compound & case & functional & remark & result \\
\hline
adsorbed SiH3CH2CHCH2 on Co/Si-terminated CoSi(100) & - & rev-vdW-DF2 & some starts fell apart, so it may be short-lived & longest Si-H bond length within the adsorbate 1.84 Å \\
Si2H6 adsorbed on Mo(110) with an I precoverage of 6.2 nm⁻² & 1.12 nm² cell & rev-vdW-DF2 & it may split as it lands & longest Si-H bond length within the adsorbate 1.50 Å; Si-Si bond length within the adsorbate 2.35 Å \\
Si3H8 adsorbed on the Cl-precovered Si-terminated C54-TiSi2(111) surface (10.3 Cl/nm²) & 1.36 nm² cell & rev-vdW-DF2 & the surface itself rearranges; the layer rearranges into a lower form than its reference; an adsorbed state may be short-lived; it may split as it lands; the layer has a lower arrangement that the search missed; may include a further rebuilding of the surface & longest Si-H bond length within the adsorbate 1.50 Å; Si-Si bond length within the adsorbate 2.35 Å \\
cyclo[C(CH2CH3)(SiH3)CHCHCHCH] adsorbed on Ni/Si-terminated NiSi(010) (axes b < a < c) & - & rev-vdW-DF2 & - & longest Si-H bond length within the adsorbate 1.73 Å \\